Crystal  System  Theory  Remark  Result
bare (10$\bar{1}$0) surface of GaN  ordered monolayer of the thiol C2H6S (R-SH → RS* + H*, R = ethyl, H* on a surface anion), 2.43 molecules per nm², 2 per cell  optB88-vdW on rev-vdW-DF2 geometries  not checked against measurements  average reaction energy per adsorbate (uncoated surface and gas as reference, negative = favourable) -2.93 eV
Si dangling bond back-bonded to two C and one O near the SiO$_{2}$/3C-SiC(001) interface  0.8 Å into the 3C-SiC from interface 1, total charge 0, reaction: Si• + H2 → Si-H + H  HISS + transition-state theory with a kT/h prefactor  one path at one site in one model; may include a change elsewhere in the stack; the reactants have a lower arrangement; the same calculation in HSE06 missed its lab check  decadic logarithm of the forward rate constant in 1/s, corrected for zero-point energy, at 125 °C 6.2; decadic logarithm of the forward rate constant in 1/s, corrected for zero-point energy, at 400 °C 9.2